Simulation summary

Crystal  Symmetry  Case  Functional  Remark  Electronic density of states near the Fermi level (within about 0.4 eV) [states/eV per atom]
dizirconium silicide (Zr2Si)  #189  -  LDA  -  0.809
LaYRu2Zn  Cm  -  AM05  -  0.836
W7Cr6  #166  -  HISS  -  0.669
YIn2SnSe4  #10  neutral Sn on the In site (Sn(In)) (site 1 of 2), 32-atom supercell  PBEsol  -  0.276
Y2Ir3Si5  #15  In substituting for Si (In(Si)) (site 3 of 3), 1 of 20 replaced  optPBE-vdW  -  0.355
Ba2Ir3O9  #197  Ru substituting for Ir (Ru(Ir)), 1 of 6 replaced  vdW-DF  -  0.555
HfPTe  C2/m  neutral Te vacancy, 30-atom cell  HSE06  -  0.135
Mg2RhSi  #194  neutral Rh monovacancy (V(Rh)), 32-atom supercell  r2SCAN+D3(BJ)-ATM  -  0.210
Y4Rh3Pt  #123  neutral Rh monovacancy (V(Rh)) (site 2 of 3), 32-atom supercell  HSE06  -  0.418
ordered TiCl1.5Br1.5  #189  -  rev-vdW-DF2  doubtful: the average over energy may be far from the value at the Fermi level itself, and can even change the other way  0.891
Sc8As3Te3Se  #166  neutral interstitial Te (Te(i)), 30-atom supercell  PBEsol  -  0.481
ordered Ti2Ge0.5Si0.5  #124  -  PBEsol  -  0.665
Y4SiSbTe2  P2/m  neutral Si interstitial, 32-atom cell  HISS  -  0.262
KHfBr2Cl  #63  -  SCAN  -  0.361
Sn3Ge3Si  #1  neutral Ge monovacancy (V(Ge)) (site 1 of 6), 42-atom supercell  r2SCAN  -  0.157
W2N3  P63/mmc  -  MS-PBEl  -  0.368
Au5In5Sn2Bi3  #160  Pt substituting for Au (Pt(Au)) (next to 3 Bi, 2 In and 3 Sn), 20% Pt-doped  r2SCAN  -  0.381
SrCu3  #12  Ba substituting for Sr (Ba(Sr)) (20-fold site), 1 of 9 replaced  r2SCAN+D3(BJ)  -  0.443
Al3B4N6As  #160  Ge substituting for B (Ge(B)) (site 1 of 4), 6.25% Ge-doped  PBEsol  -  0.073
Mg5Ag4Cu  #123  In substituting for Ag (In(Ag)) (8-fold site), 1 of 16 replaced  r2SCAN  -  0.268
Au5Ag3In6Sn2  #25  neutral Sn monovacancy (V(Sn)) (next to 1 Ag and 6 Au), 32-atom supercell  OFR2  doubtful  0.361
ScNi2P2  #139  neutral Sc on the Ni site (Sc(Ni)), 25-atom supercell  PBEsol  -  0.411
CaNi4Au8  #12  Pt substituting for Au (Pt(Au)) (14-fold site), 1 of 16 replaced  BLYP  -  0.790
MgLaGa2Al  #119  neutral Mg on the Ga site (Mg(Ga)), 25-atom supercell  PBEsol  -  0.404